MoWV₂Si₄ in Pmm2, #25
functional: DFT-PBEsol
lowest q = 0 optical phonon frequency ν_opt (minus sign if imaginary): 68.06 1/cm
electron-phonon coupling strength λ: 0.488
electron mean free path λ (300 K): 4.720 nm

HgCu in P-6m2
functional: sX-LDA
DOS within ~0.2 eV of E_F: 0.260 states/eV per atom

Hg₇S₂Te₅ in R3m, #160
functional: DFT-PBEsol
calculated energy band gap: 0.0 eV

HfScLuC₂ in Imm2, #44
functional: DFT (r2SCAN)
DOS within ~0.4 eV of E_F: 0.353 states/eV per atom
largest normal-mode wavenumber at the simulation cell's Brillouin-zone center: 626.2 1/cm
E_mix (ref. Sc₂HfC₂ and Lu₂HfC₂, both Immm): 10.16 meV per atom

Ti3S in R-3c
functional: hybrid DFT (HSE06)
average volume per atom: 17 Å³/atom

V₂ZrC₂ in R-3m, #166
functional: DFT (r2SCAN)
heat of formation: -0.7 eV atom⁻¹

Pt₃ZrMg₂ in P4/mmm, #123, lattice fixed to that of Mg₂TaPt₃
functional: DFT-PBEsol
intrinsic resistivity at 300 K: 9 μΩ cm

RuW₂Ta₃ in P4/mmm, #123
functional: vdW-DF-C09
DOS within ~0.2 eV of E_F: 0.567 states/eV per atom

InCaGeH in P3m1, #156
functional: DFT-PBEsol
remark: doubtful
average high-frequency dielectric constant: 17.47
direction-averaged n(0): 4.179

Au₄MnHf in C2/m, #12
functional: optPBE-vdW
DOS within ~0.2 eV of E_F: 0.389 states/eV per atom
spin polarisation in the vicinity of the Fermi level: 19.85 %
largest on-site spin moment: 3.983 Bohr magnetons

Ni₅Pt in P-6m2, #187, (0001)-plane biaxial strain: +0.75%
functional: DFT (r2SCAN)
average volume per atom: 12 Å³/atom

GeSi₅N₈ in F-43m, #216
functional: DFT-PBEsol
remark: without LO-TO splitting
top zone-centre optical mode: 961 1/cm

InB₅Sb₆ in P3m1, #156
functional: PET-OMAD-S (machine-learned potential)
average volume per atom: 20 Å³/atom

Na₂GeMoN₄ in I-4, #82
functional: HSE06+BSE
binding energy E_b of the lowest-energy direct exciton: 0.513 eV
lowest dipole-allowed exciton energy: 2.569 eV

Sn₄S₂TeSe in Pm, #6
functional: hybrid DFT (HSE06)
remark: doubtful: it includes the strain energy of another functional's geometry
E_mix (ref. Sn₂STe and Sn₂SSe, both Pmn21): 4.171 meV per atom

AgTcF₆ in R-3, #148
functional: OFR2
DOS within ~0.2 eV of E_F: 1.752 states/eV per atom

VSc₃O₄Cl₄ in Fmm2, #42
functional: r²SCAN+SOC
net magnetization: 0.2 Bohr magnetons per atom

chalcopyrite InCuSe₂ in I-42d, #122, uniaxial ε_[110] = +1.6%, ε_⊥ = 0
functional: DFT (r2SCAN)
average nearest-neighbor distance ⟨d_NN⟩: 2.483 angstrom
minimum first-shell coordination distance d_min of Cu: 2.434 angstrom
maximum first-shell bond length around copper: 2.441 angstrom

AuSrGe₃ in I4mm, #107
functional: WC
remark: without LO-TO splitting
top zone-centre optical mode: 211 1/cm

OsCsF₆ in R-3, #148, uniaxially strained by +1.5% along [1-100]
functional: r²SCAN+D3(BJ)-ATM
calculated energy band gap: 2.1 eV

chalcopyrite SnZnAs₂ in I-42d, #122, uniaxially strained by -0.8% along [001]
functional: hybrid DFT (HSE06)
unit-cell parameter a: 5.900 angstrom
c: 11.70 angstrom
D_calc: 5.447 g cm⁻³
average nearest-neighbor distance ⟨d_NN⟩: 2.516 angstrom
minimum first-shell coordination distance d_min of As: 2.483 angstrom
maximum first-shell bond length around arsenic: 2.615 angstrom
measured: unstrained SnZnAs2 (chalcopyrite, I-42d): a = 5.851, c = 11.704 Å (298 K), density 5.53 g/cm³ (pycnometric)

SiGe₃ in R-3m, #166
functional: r²SCAN+rVV10
average volume per atom: 22 Å³/atom

AlCoIrTa in R3m, #160, (110)-plane biaxial strain: -3%
functional: DFT (r2SCAN)
calculated energy band gap: 0.3 eV

CsVSe2 in C2/c
functional: hybrid DFT (HSE06)
largest on-site spin moment: 1.989 Bohr magnetons

Be₂BaSb₂ in I4/mmm, #139
functional: DFT (LDA)
DOS within ~0.2 eV of E_F: 0.090 states/eV per atom

RhAgTl₂H₆ in P-3m1, #164
functional: hybrid DFT (HSE06)
lowest q = 0 optical phonon frequency ν_opt (minus sign if imaginary): -138.8 1/cm

Co₂TaB₂ in Fmmm, #69
functional: optB86b-vdW
DOS within ~0.4 eV of E_F: 0.592 states/eV per atom

AlMo₂W in Ama2, #40
functional: SCAN
DOS within ~0.2 eV of E_F: 0.444 states/eV per atom

SnNaP in R3m, #160
functional: r²SCAN+D3(BJ)
remark: doubtful: it includes the strain energy of another functional's geometry
heat of formation: -0.4 eV atom⁻¹

Mg₄PbS₃Se₂ in C2/m, #12
functional: DFT (LDA)
remark: doubtful
m_e*: 0.28 m0

Al₂ZnSc₃ in P4/mmm, #123
functional: DFT (r2SCAN)
lowest q = 0 optical phonon frequency ν_opt (minus sign if imaginary): 118.2 1/cm

Sn₄AuIn₃Cu₄ in I-42m, #121
functional: DFT-PBEsol
average volume per atom: 20 Å³/atom